DFT results

| Formula | System | Method | Remark | Be solution energy with wurtzite BeO as the Be source and monoclinic HfO2 as the sink [eV per Be] |
|---|---|---|---|---|
| a free-standing (100) film of 6 cation layers cut from polar orthorhombic (Pca21) Hf0.5Zr0.5O2 | polar axis c, Hf and Zr in alternate planes, 1×2 cell, bare, doped with 1 Be for Hf and 1 O vacancy per 51 Å² cell, dopants in the middle layers | r2SCAN on r2SCAN+rVV10 geometries | not checked against measurements; the doped film is only metastable; includes a rearrangement of a face | 3.156 |